Calculated properties

Crystal, Symmetry, Method, Result
CdTi5Nb6O26, P2/m, HSE06 hybrid DFT, calculated band gap 3.56 eV
Zn9Al4Sb4Se9, I-4, r2SCAN meta-GGA, hydrogenic donor binding energy 16.0 meV; effective Bohr radius of a hydrogenic donor 41.8 Å; static relative permittivity εr screening a point charge 10.8
Be3TaN3, P-6m2, r2SCAN meta-GGA, ρ 7.44 g/cm³; atomization energy per atom 5.96 eV per atom
aluminium oxide hydroxide, Pmn2_1, DD-r2SCANH, calculated band gap 9.99 eV
ordered Ga0.5Al0.5Sb, P-4m2, r2SCAN meta-GGA, ρ 4.84 g/cm³; energy relative to competing phases 3 meV/atom; atomization energy per atom 3.13 eV per atom
Zr3Bi2I2, R-3m, "a learned potential, on a structure that the potential relaxed and DFT didn't", "mean atomic volume of the structure optimised with a machine-learned potential and not with DFT 27.74 Å^3/atom; energy of formation ΔEf from a machine-learned interatomic potential at the geometry optimized with that potential rather than DFT -0.617 eV per atom; MLIP energy above competing phases (MLIP-relaxed structure, no DFT relaxation) 118 meV/atom"
NbIr4Zn3(010) slab, C2/m, r2SCAN meta-GGA, H adsorption energy (r2SCAN) -0.81 eV
Ge5Si67As6, Cm, HSE06 hybrid DFT, calculated band gap 0.54 eV
Mg27Te17Se6S4, F-43m, HSE06 hybrid DFT, calculated minimum direct band gap 2.71 eV
TiMoTe2S2, R-3m, r2SCAN+rVV10, formation energy per atom -0.90 eV per atom
Lu3Cu5In2O10, C2/m, r2SCAN meta-GGA, magnetic moment per atom 0.00 μB/atom
HfRe, Pm-3m, r2SCAN meta-GGA, bulk modulus B0 218 GPa